Calculated properties

We ran DD-PBE0 on ordered Hg0.25Zn0.75S (Pmn2_1) and found that its calculated widest gap near the Fermi level is 2.456 eV and its calculated gap between filled and empty levels is 2.456 eV.

We ran GW (G₀W₀@r2SCAN) on Y2C3N6 (P-1) and found that its calculated widest gap near the Fermi level is 3.928 eV and its calculated gap between filled and empty levels is 3.928 eV.

We ran DSH on the neutral Mg vacancy (VMg) (next to 1 Se and 3 Te) in ordered Mg0.5Cd0.5Se0.25Te0.75 (C2) (32-atom simulation cell) (remark: doubtful: a hybrid seldom loses a moment, so this one has probably kept a false state from its start) and found that its calculated widest gap near the Fermi level is 1.910 eV, its calculated gap between filled and empty levels is 0.000 eV, its net spin moment of the cell is 0.000 μB and its largest spin moment on one atom is 0.078 μB.

When a neutral Na vacancy in NaAgO (Cmme) (24-atom cell) is calculated with DFT-r2SCAN, the calculated widest gap near the Fermi level is 1.316 eV and the calculated gap between filled and empty levels is 0.000 eV.

We ran DFT-r2SCAN on a Ca-for-Zn substitution (CaZn) in zinc tungstate (ZnWO4) (P2/c) (1 of 4 replaced) and found that its calculated widest gap near the Fermi level is 3.618 eV and its calculated gap between filled and empty levels is 3.618 eV.

We ran DFT-PBEsol on SrCaH2B5O10Cl (P1) and found that its calculated widest gap near the Fermi level is 5.370 eV and its calculated gap between filled and empty levels is 5.370 eV.

When SrSiO3 (P-1) is calculated with DFT-HSE06, the calculated widest gap near the Fermi level is 6.191 eV and the calculated gap between filled and empty levels is 6.191 eV.

We ran sX-LDA on In2GaN3 (C2221) and found that its calculated widest gap near the Fermi level is 0.739 eV and its calculated gap between filled and empty levels is 0.739 eV.